Calculated properties

Within DFT-r2SCAN, a (101)-oriented B19 WIr surface (outermost layer W, subsurface Ir) is found to have an outer atoms move out from slab middle (W) of -0.25 Å. Within DFT-HSE06, N on a lattice site complexed with an O interstitial (N_Si–O_i) in diamond cubic Si is found to have a net spin moment (charge +1) of 0 μB, a net spin moment (charge 0) of 1 μB and a net spin moment (charge -1) of 0 μB. a (10-14)-oriented Ba2CaB6O12 surface [R-3c] (outermost layer O (out of BaO), subsurface Ba (out of BaO) and B, from the bulk band edges) was studied in DFT-HSE06, where its electron affinity equals 1.1 eV. a (10-12)-oriented Ca2VO3 surface [P-3m1] (outermost layer Ca2VO3, subsurface Ca2VO3, from the bulk band edges) was studied in r2SCAN+U, where its ionization energy equals 2.0 eV.